DFT results

Calculations on orthorhombic GeAsSe (Pnna) (biaxial ε∥ = +1.5%, (001) plane) with HSE06+D3(BJ) yield a computed band gap of 2.16 eV. With HSE06 hybrid DFT, we obtain for orthorhombic Y₃PS₂ (Immm) an elastic Debye temperature of 436.3 K. With MS-B86bl, we obtain for cubic Laves phase NbCr₂ (uniaxially strained by -0.8% along [001]) a density of states within about 0.2 eV of the Fermi level of 1.065 states/eV per atom, an energy relative to the unstrained cell of 0.211 meV/atom and a uniaxial stress, positive in tension of -0.592 GPa. Calculations on cubic BeZn₃S₄ (P-43m) with DFT (PBEsol) yield a hole mass (harmonic mean over directions) of 0.453 m_e, a shear modulus (Hill average) of 40.47 GPa, a Young's modulus (Hill average) of 104.5 GPa, a highest zone-centre vibration of the computed cell of 506.9 cm⁻¹, an energy of mixing from ZnS and BeS in the F-43m structure of 17.95 meV/atom and a Poisson's ratio (Hill average) of 0.291. With DFT (PBEsol), we obtain for CuAgGa2Se2Te2 (P1) an elastic Debye temperature of 223.3 K. With DFT-LDA, we obtain for hexagonal Hf₂TiN (P6₃/mmc) a computed band gap of 0.00 eV. Calculations on monoclinic ordered Sr₀.₅Ca₀.₅SbN (Pm) with r2SCAN meta-GGA yield a volume of 22.5 Å³/atom. Calculations on orthorhombic ordered In₀.₅Ga₀.₅P₀.₇₅Sb₀.₂₅ (Cmm2) with DFT (PBEsol) yield a shear modulus (Hill average) of 33.79 GPa, a Young's modulus (Hill average) of 86.37 GPa, a Poisson's ratio (Hill average) of 0.278, a Vickers hardness (empirical estimate) of 5.103 GPa, a longitudinal speed of sound in a polycrystal of 4.730 km/s and a transverse speed of sound in a polycrystal of 2.623 km/s. With DFT-LDA, we obtain for orthorhombic VCr₃B₂ (Fmm2) (uniaxially strained by +1.6% along [001]) a density of states within about 0.2 eV of the Fermi level of 0.825 states/eV per atom, an energy relative to the unstrained cell of 3.312 meV/atom and a uniaxial stress, positive in tension of 7.185 GPa. Calculations on rhombohedral ordered Mg₀.₂Cd₀.₂Zn₀.₆Te (R3m) with PET-OMat-S+D3(BJ) (machine-learned potential) yield an elastic constant C44 of 13.44 GPa, a Poisson's ratio (Hill average) of 0.334, a longitudinal speed of sound in a polycrystal of 3.481 km/s, a transverse speed of sound in a polycrystal of 1.739 km/s and an elastic Debye temperature of 186.2 K. With DFT (PBEsol), we obtain for trigonal Al₄NP₃ (P3m1) a volume of 17.7 Å³/atom. With DFT (PBEsol), we obtain for tetragonal CuRh₂Pt (I-4m2) a phonon-limited resistivity at 300 K of 8.3 μΩ cm. Calculations on orthorhombic ordered Mg₀.₅Zn₀.₅O (Pmmn) (at 4 gigapascals) with DFT (PBEsol) (remark: without LO-TO splitting) yield a top optical phonon of 541 cm-1. With r²SCAN+SOC, we obtain for hexagonal Lu₃ScB₈ (P6/mmm) a density of states within about 0.4 eV of the Fermi level of 0.263 states/eV per atom. Calculations on Mg2YSi2 (P4/mmm) with DFT (PBEsol) yield a computed band gap of 0.00 eV. With PBEsol+U, we obtain for cubic strontium nickelate (remark: doubtful) a volume of 10.9 Å³/atom.